First-principles data

initially bare W(110), after adsorbing 3.5 S per nm², removal of one surface atom as W(g), 0.85 nm² cell
functional: r2SCAN+rVV10
remark: not checked against measurements; an upper bound
lowest-energy removal cost among the sites examined, any ligands taken off the surface: 9.84 eV

a regular C-C bond with added F near the interface of SiO2 on the polar faces of 4H-SiC (model 4), 1.1 Å into the 4H-SiC from interface 1, the Si face, (0001), of 4H-SiC against SiO2
functional: DFT (r2SCAN)
remark: one site in one model; a metastable level in HSE06; the passivant doesn't stay bonded at the defect; the defect moves or rebonds away from this site; its depth differs with its charge; the same calculation in HSE06 missed its lab check
0/-1 trap level above the valence band edge of 4H-SiC: 0.51 eV

monoclinic ZrO₂ (P21/c) alloyed with Sn at 6.25% of the metal sites, in-plane cell vectors of the polar phase's (111) plane scaled by +2% biaxial strain, own orientation of lowest energy, one special quasi-random Zr₃₀Sn₂O₆₄ cell
functional: DFT-PBEsol
remark: not checked against measurements
energy relative to the polar orthorhombic Pca2_1 film: -13.3 meV per formula unit

zinc blende GaAs, complex of a Si substitutional on Ga and a Ga vacancy, charge -1, spin 1/2, about C1 symmetry, nucleus: As with 4 Ga at 2.45 to 2.48 Å, 4.08 Å from the atom with the most spin
functional: DD-PBE0 on HSE06 geometries
Voronoi spin population of the atom: 0.041 electrons

wurtzite GaN [P6₃mc], complex of a Fe substitutional on Ga and a N vacancy, spin-polarized, total moment 5 μB at charge state +3 and 4 μB at charge state +2, not the lowest-energy structure but a metastable one at charge state +3
functional: DFT (r2SCAN)
remark: one charge would lose its carrier to a band; from an extrapolated curve; such barriers missed their lab check, and real ones can be far lower
Marcus barrier for valence-band hole capture by the +2 charge state: 0.64 eV

atomic H adsorbed on Ru(0001) precovered with 1.9 hfac per nm², 1.59 nm² cell, hfac: hexafluoroacetylacetonate
functional: RPBE//rev-vdW-DF2
remark: the same calculation in rev-vdW-DF2 missed its lab check on clean surfaces
formation energy w.r.t. H₂ gas: -0.58 eV

corundum (Al₂O₃), complex of a La substitutional on Al and a Zn substitutional on Al, charge 0, spin 1/2, about C1 symmetry, nucleus: O with 2 Al at 1.87 to 1.91 Å, 1 Zn at 2.06 Å, 1 O at 2.14 Å and 1 La at 2.19 Å, 2.14 Å from the atom with the most spin
functional: PBEsol on HSE06 geometries
Fermi contact hyperfine coupling a_iso of ¹⁷O: -55.3 MHz
A_dip(¹⁷O) (A∥ = A_iso + 2A_dip): -52.2 MHz
¹⁷O CQ: -4.34 MHz
Voronoi spin population of the atom: 0.318 electrons

Si-I, complex of substitutional Au and interstitial Mn, charge 0, spin 2, about Cs symmetry, nucleus: Au with 4 Si at 2.33 to 2.47 Å and 1 Mn at 2.54 Å, part of the defect, 2.54 Å from the atom with the most spin
functional: DD-PBE0 on HSE06 geometries
remark: transition-metal guests' couplings missed their lab check; sensitive to the k-mesh; rough, as it's sensitive to the k-mesh; the orbital term is left out, and may be large
¹⁹⁷Au isotropic hyperfine coupling constant: 8.04 MHz
b(¹⁹⁷Au) (A∥ = A_iso + 2b): -2.91 MHz

single W adatom on Al(111) with 0.25 ML Zn substituted into the top layer
functional: r2SCAN+rVV10
remark: a lower site may have been missed; functionals disagree on its spin; the added element's arrangement is assumed
dTS(ad–Al), shortest, lowest-barrier hop: 2.52 Å
hTS of the easiest hop (zero at the clean surface's outermost atom): 1.90 Å
unsigned Hirshfeld spin moment of the adatom in the transition state for the easiest hop: 2.92 Bohr magnetons

HF₂⁻-induced Si–O bond scission in Si(CH₃)F₂–OSiH₃ (low-k OSG cluster model) in aqueous solution, with 3 extra explicit water molecules and 1 M etchant, via an associative route
functional: LC-ωPBE-D3(BJ)/SMD//B3LYP-D4
remark: this method missed its lab check; the vibrations don't confirm a saddle
Gibbs energy of activation at 25 °C taken as the largest increase from the reactants or any preceding minimum: 60.3 kJ/mol
log10(k_Eyring/s⁻¹) per bond at 25 °C with 1 mol/L etchant: 2.2

reaction Zr(CH3O)(MeCp)(CH3)* → Zr(CH3O)(MeCp)* + CH3* on Al-terminated D023-ZrAl3(110)
functional: r2SCAN+rVV10//rev-vdW-DF2
remark: the same calculation in rev-vdW-DF2 missed its lab check
activation energy from the adsorbed reactant: 0.36 eV

the reaction Al(dmap)Cl2* → Al(dmap)Cl* + Cl* on Al-terminated Ni2Al3(10-11), dmap: 1-dimethylamino-2-propoxide
functional: harmonic transition-state theory on RPBE//rev-vdW-DF2
log₁₀ of the forward rate constant kf (s⁻¹) at 200 °C: 11.8
log₁₀ of the forward rate constant kf (s⁻¹) at 300 °C: 11.9
log₁₀ of the forward rate constant kf (s⁻¹) at 400 °C: 12.0
300 °C reverse rate constant per site at unit coverages, log10(k/s⁻¹): 7.0
base-10 logarithm of the reactive sticking coefficient at 300 °C: -0.5

a-HfO₂ (6.7 OH/nm²), band of the Hf-O stretch of O bonded to Hf and Mo (the lower in wavenumber of 2 such; one mode per cell) at the reacting site after the step O-H* + MoO2Cl2 → O-MoO2Cl* + HCl, simulation cell of 1.2 nm²
functional: r2SCAN+rVV10
remark: one small patch, and a learned potential made the glass; the product may have lower forms
average bond length for the stretching mode: 2.150 Å
bond-projected interatomic force constant in Cartesian coordinates: 3.8 eV/Å²
weight of the assigned motion in the band: 45 %

amorphous Ga-Zn-O with Ga:Zn = 1:5, H atom (neighbours Zn at 1.62 Å (which has 3 O), Zn at 1.66 Å (3 O); nearest O at 2.44 and 2.91 Å) at an O vacancy holding one H (charge -1; as H on metal; the missing O was bonded to 5 Zn; nearest metals Zn at 2.0 Å, Zn at 2.0 Å, Zn at 2.2 Å, Zn at 2.4 Å and Zn at 2.5 Å)
functional: HSE06 on r2SCAN geometries
remark: such values missed their lab check, which had only other elements; a learned potential made the glass; it may ionize in a larger cell; metals trap two of the electrons, and in HSE06 such forms are almost never as stable as charge +1
²H QCC (C_Q): 0.079 MHz
asymmetry parameter of the nuclear quadrupole interaction: 0.36

wurtzite ZnO [P63mc], As on Zn's site, net spin 1 μB at charge +2 and 0 μB at charge +1
functional: HISS
remark: one charge is never the lowest (negative U); one vibration describes it poorly; such barriers missed their lab check, and real ones can be far lower
classical electron-capture energy barrier from the crossing of the configuration-coordinate curves, initial charge +2: 0.02 eV
Marcus electron-capture barrier, q = +2: 0.01 eV
Marcus barrier for valence-band hole capture by the +1 charge state: 0.00 eV

TaSi₂ [P6₂22], Cd substitutional on Ta, chemical potentials bounded by the elemental phases or spontaneous vacancy formation, competing compounds not considered
functional: DFT (r2SCAN)
remark: not checked against measurements
solution energy of Cd under Ta-rich conditions, relative to bulk Cd: 4.76 eV
solution energy of Cd under Si-rich conditions, relative to bulk Cd: 3.39 eV

SiH₃SiH₂SiH₂* on Si-terminated tetragonal MoSi₂(112) with F* preadsorbed at 14.5 nm⁻², A = 1.24 nm²
functional: rev-vdW-DF2
remark: this method missed its lab check on clean surfaces; the surface itself rearranges; the layer rearranges into a higher form than its reference, and a lower one may exist; the layer has a lower arrangement that the search missed; may include a further rebuilding of the surface
formation energy relative to SiH₄(g) and H₂(g): 0.01 eV
change in adsorption energy relative to the clean surface (positive = weaker binding): 1.03 eV

amorphous Ga-Zn-O with Ga:Zn = 5:1, O atom (bonded to 3 Ga; 3.18 Å from the defect) at interstitial H (charge -1; as a hydroxyl; nearest metals Ga at 2.4 Å, Ga at 2.5 Å, Ga at 2.9 Å, Ga at 3.0 Å and Ga at 3.2 Å)
functional: DFT (r2SCAN)
remark: not checked against measurements; a learned potential made the glass; metals trap two of the electrons; includes a lasting rearrangement of the glass; without the cell's charged background, about 0.2 eV higher per unit of positive charge; with the core hole its sign may differ
ΔEB(O 1s, initial state) with respect to the pristine-film O average: 0.05 eV
initial-state contribution to the O 1s binding energy shift, referenced to the same atom with no defect present: -0.10 eV

ZrSiO4 [I41/amd], interstitial H, net spin 0 μB at charge +1 and 1 μB at charge 0
functional: hybrid DFT (HSE06)
remark: one charge is never the lowest (negative U); from an extrapolated curve; such values missed their lab check
ΔE_rel at q = 0, initial geometry q = +1: 0.78 eV
electron–phonon coupling strength (Huang–Rhys factor) in charge state 0, from the geometry of charge state +1: 13

amorphous In₂O₃ (a-In₂O₃), In atom (bonded to 6 O; 2.94 Å from the defect) at interstitial H (charge -1; as a hydroxyl; nearest metals In at 2.5 Å, In at 2.6 Å, In at 2.8 Å, In at 2.9 Å and In at 3.3 Å)
functional: HSE06 on r2SCAN geometries
remark: such values missed their lab check, which had only other elements; a learned potential made the glass; it may ionize in a larger cell; metals trap two of the electrons, and in HSE06 such forms are almost never as stable as charge +1; the sign means little, as η is near 1
¹¹⁵In NQCC (C_Q): 199 MHz

a-In–Ga–Zn–O with cation ratio In:Ga:Zn = 2:1:3, O atom (bonded to 3 In and 1 Zn; 2.71 Å from the defect) at an O vacancy holding one H (charge -1; as H on metal; the missing O was bonded to 2 In and 2 Zn; nearest metals Zn at 1.5 Å, In at 1.7 Å, Zn at 2.1 Å, In at 2.5 Å and In at 3.5 Å)
functional: LAK on r2SCAN geometries
remark: such values missed their lab check; a learned potential made the glass; it may ionize in a larger cell; metals trap two of the electrons, and in HSE06 such forms are almost never as stable as charge +1
¹⁷O quadrupole coupling constant (C_Q): 0.43 MHz

Co(Me-amd)2 adsorbed on Si-terminated CoSi2(111) precovered with 8.1 Cl per nm², 1.49 nm² cell, Me-amd: N,N'-dimethylacetamidinate
functional: RPBE//rev-vdW-DF2
remark: the same calculation in rev-vdW-DF2 missed its lab check on clean surfaces; the surface itself rearranges; includes a transfer of charge that depends on the cell, and is probably overstated; it binds differently on the clean surface
change in adsorption energy relative to the clean surface (positive = weaker binding): 1.27 eV

F–H bond scission of HF* to F* + H* over Ir(100)
functional: rev-vdW-DF2
transition-state F–H bond length for the bond being broken: 1.29 Å
abs(ν_imag) at the TS, rigid slab: 993 1/cm
q_ads(TS), net Bader charge: -0.27 e
ΔZPE‡ (forward): -0.11 eV

gas-phase ligand exchange Pt(CH3)3Cp + SiH3N(CH3)2 → Pt(N(CH3)2)(CH3)2Cp + SiH3CH3
functional: PW6B95-D3(BJ)//ωB97X-D3(BJ)
remark: not checked against measurements
ΔH‡(298 K) relative to separated reactants on the singlet surface: 176.5 kJ/mol

zircon-type HfSiO₄, Sc substitutional on Hf, total magnetic moment 1 μB for q = 0 and 0 μB for q = -1
functional: HISS
remark: the same atoms are lower as another defect; this method missed its lab check
charge-state transition level (0/-1) referenced to the VBM: 0.90 eV
charge-state transition level (0/-1) under the CBM: 7.31 eV

intermediate, Ge-Si cleavage in GeH(SiH₃)₂-SiH₃ by H2O with NH₃ assistance (aq), cluster model of SiGe, 3 further explicit waters, etchant at 1 mol/L, direct path with no adduct; at this point: with the bond broken and a new group on the center
functional: B3LYP-D4/C-PCM
interatomic distance r(Ge-Si) for the bond to the departing group: 4.144 Å
new Ge–O bond length: 1.848 Å
angle between the newly bound group and the leaving group at the reaction center: 50 degrees

encounter complex for gas-phase conversion of WHCl₄ and AlH₃ into WH₂Cl₃ and AlH₂Cl by ligand exchange, doublet spin state
functional: ωB97X-D3(BJ)
W-Cl bond length (bond that breaks during the reaction): 2.30 Å
W-Cl MBO (bond broken on reaction): 1.15
Al-H bond length (bond that breaks during the reaction): 1.73 Å
Al-H MBO (bond broken on reaction): 0.38
d(W–H) for the bond formed by the reaction: 1.80 Å
Mayer bond order of the W–H bond formed in the reaction: 0.53

4H-SiC(0001), with one OH on each top Si atom, ordered monolayer of the aminosilane C12H29NSi (O-H* + R-SiMe2(NMe2) → O-SiMe2R* + HNMe2, R = octyl), 3.05 molecules per nm², 1 per cell
functional: rev-vdW-DF2
remark: not checked against measurements; on the hexagonally stacked one of this polytype's two terraces
grafting energy per molecule from the vapour onto the ungrafted surface (favourable when negative): -0.65 eV
areal reaction energy ΔE/A (uncoated surface and gas as reference, ΔE < 0 favorable): -2.0 eV/nm²

rutile TiO₂ [P4₂/mnm], vanadium substitutional on Ti, total magnetic moment 0 μB for q = +1 and 1 μB for q = 0
functional: HISS
remark: depends on the cell's size; such values missed their lab check
ΔE_rel at q = +1, initial geometry q = 0: 1.24 eV
electron–phonon coupling strength (Huang–Rhys factor) in charge state +1, from the geometry of charge state 0: 29
effective phonon frequency ħΩ for charge state +1 in the +1/0 configuration coordinate diagram: 38 meV
ΔE_rel at q = 0, initial geometry q = +1: 1.53 eV
electron–phonon coupling strength (Huang–Rhys factor) in charge state 0, from the geometry of charge state +1: 44
effective phonon frequency ħΩ for charge state 0 in the +1/0 configuration coordinate diagram: 31 meV

NbAl3 [I4/mmm], Ga migration by the vacancy mechanism, on Al's site, paired with a vacancy of Al
functional: optB86b-vdW on r2SCAN geometries
remark: not checked against measurements; activation energies built on it missed their lab check
migration barrier within the (001) plane: 0.91 eV
upper-bound activation energy for migration in three dimensions: 1.11 eV
highest saddle-point energy for solute jumps, relative to the most stable solute–vacancy pair: 0.76 eV

RuF* on CsCl-structured RuSi(110), Ru/Si-terminated, precovered with 4.1 F nm⁻², A = 0.97 nm²
functional: RPBE//rev-vdW-DF2
remark: the same calculation in rev-vdW-DF2 missed its lab check on clean surfaces
formation energy relative to Ru(s), HF(g) and H₂(g): 0.84 eV
change in adsorption energy relative to the clean surface (positive = weaker binding): -0.01 eV

InAlP₂ [P4̄m2], Si substitutional on In, chemical potentials referenced to the elemental phases
functional: rev-vdW-DF2 with HSE06 band edges
remark: not checked against measurements
formation energy with the Fermi level at midgap: 0.32 eV
ground-state defect charge for EF − EV = Eg/2: 1 e